Calculated properties

Crystal  Space group  Method  Result  lab value
In₃YO₃  I4₁32  DFT-r2SCAN  ρ_calc 6.26 g/cm3; formation energy ΔEcp relative to the most competing phases 328 meV/atom; E_coh per atom 4.55 eV/atom; density of states at the Fermi level 0.01 per eV per atom  -
AlPt₄Zr  I4/mmm  DFT-r2SCAN  ρ_calc 15.95 g/cm3; formation energy ΔEcp relative to the most competing phases 11 meV/atom; E_coh per atom 6.42 eV/atom; density of states at the Fermi level 0.11 per eV per atom  -
Cu₇O₃  C2/m  DFT-r2SCAN  ρ_calc 6.51 g/cm3; formation energy ΔEcp relative to the most competing phases 44 meV/atom; E_coh per atom 4.00 eV/atom; density of states at the Fermi level 0.05 per eV per atom  -
Al₂CoSi  P2₁/c  DFT-r2SCAN  ρ_calc 4.35 g/cm3; formation energy ΔEcp relative to the most competing phases 59 meV/atom; E_coh per atom 4.44 eV/atom; density of states at the Fermi level 0.29 per eV per atom  -
CaGe₂Br₆  P-31m  DFT-r2SCAN  ρ_calc 3.98 g/cm3; formation energy ΔEcp relative to the most competing phases 58 meV/atom; E_coh per atom 3.09 eV/atom  -
GaTi2SiN5  C2/c  DFT-r2SCAN  ρ_calc 4.64 g/cm3; formation energy ΔEcp relative to the most competing phases 95 meV/atom; E_coh per atom 5.80 eV/atom  -
Ga₉Ni₈Mg₁₇O₁₇  P4/mmm  DFT-r2SCAN  ρ_calc 5.62 g/cm3; formation energy ΔEcp relative to the most competing phases 61 meV/atom; E_coh per atom 4.81 eV/atom; density of states at the Fermi level 0.13 per eV per atom  -
Ni₃Co₃P₂S  P-62m  DFT-r2SCAN  ρ_calc 7.76 g/cm3; formation energy ΔEcp relative to the most competing phases 199 meV/atom; E_coh per atom 4.47 eV/atom; density of states at the Fermi level 0.26 per eV per atom  -
β-TeO₂  Pbca  DFT-r2SCAN  ρ_calc 5.55 g/cm3; formation energy ΔEcp relative to the most competing phases -63 meV/atom; E_coh per atom 3.71 eV/atom  density = 5.9 g/cm³ (tellurite, specific gravity of mineral); TeO2 (P41212): cohesive energy = 3.57 eV per atom (heats of formation)
CaTiF6  Fm-3m  DFT-r2SCAN  ρ_calc 2.40 g/cm3; formation energy ΔEcp relative to the most competing phases -21 meV/atom; E_coh per atom 5.42 eV/atom  -
Mg₄CuO₅  C2/m  r²SCAN+U  ρ_calc 4.28 g/cm3  -
Sc₂O₃  R-3  DFT-r2SCAN  ρ_calc 3.84 g/cm3; E_coh per atom 7.14 eV/atom  Sc2O3 (Ia-3): cohesive energy = 7.07 eV per atom (heats of formation); Sc2O3 (body-centred cubic, Ia-3): density = 3.864 g/cm³